Task: estimate the rev-vdW-DF2 result for the decomposition of surface-bound NiO(CH2CHCH2) to surface-bound Ni(CH2CHCH2) and oxygen adatom on Ni(111) (remark: this method puts whole depositions too far uphill).
Answer: reaction energy (each species adsorbed separately) 0.22 eV

Q: What does r2SCAN on r2SCAN+rVV10 geometries give for the reaction Ti-O + NH3 → Ti-NH2 + H-O of one molecule with one Ti-O bond in amorphous TiO2 (at one 1.79 Å bond picked for a low product, with the attacked Ti bonded to 5 O, and the leaving O to 2 Ti at an angle of 138° to the bond) (remark: the same calculation in r2SCAN+rVV10 missed its lab check on reaction energies; a learned potential made the glass; other bonds change too; the search is unsure in glasses with a metal; the attacked bond doesn't fully break)?
A: The reaction energy (from the free gas and the empty glass, negative if favourable) is -0.02 eV.

Task: estimate the rev-vdW-DF2 result for MoCl2* → MoCl* + Cl* on Mo(110) already carrying 7.1 × 10¹⁴ N adatoms/cm² (1.12 nm² of surface per periodic cell) (remark: this method puts whole depositions too far uphill; the layer rearranges into a higher form than its reference, and a lower one may exist).
Answer: reaction energy (each species adsorbed separately) -0.24 eV

Task: estimate the RPBE//rev-vdW-DF2 result for the step in which adsorbed AlH(CH3)2 and adsorbed RhCl(CO)2 react to give adsorbed AlH(CH3)2Cl and adsorbed Rh(CO)2 on Al/Rh-terminated RhAl(110) (remark: this method puts whole depositions too far uphill; a bond is so stretched that an adsorbate may be little more than its pieces).
Answer: reaction energy (each species adsorbed separately) -0.72 eV

Task: estimate the RPBE//rev-vdW-DF2 result for SiH2N(CH3)2* → N(CH3)2* + SiH2* over the Si-terminated (011) facet of IrSi (b < a < c) (remark: not checked against measurements).
Answer: reaction energy (each species adsorbed separately) 0.22 eV

Task: estimate the r2SCAN+rVV10//rev-vdW-DF2 result for CCHC(ads) → CHC(ads) + C(ads) on Rh(111) (remark: not checked against measurements; the slab's lower magnetic state isn't used).
Answer: reaction energy (each species adsorbed separately) -0.18 eV

Task: estimate the rev-vdW-DF2 result for the reaction Mo(Cp)* → Mo(cyclo[CCHCHCHCH])* + H* on Si-terminated Mo3Si(110) (remark: this method puts whole depositions too far uphill).
Answer: reaction energy (each species adsorbed separately) 0.55 eV

Q: What does optB88-vdW//rev-vdW-DF2 give for the reaction Sc(Me-amd)Cp2* → ScCp2* + Me-amd* on Al/Sc-terminated Al3Sc(111) (Me-amd: N,N'-dimethylacetamidinate) (remark: this method puts whole depositions too far uphill)?
A: The reaction energy (each species adsorbed separately) is -0.44 eV.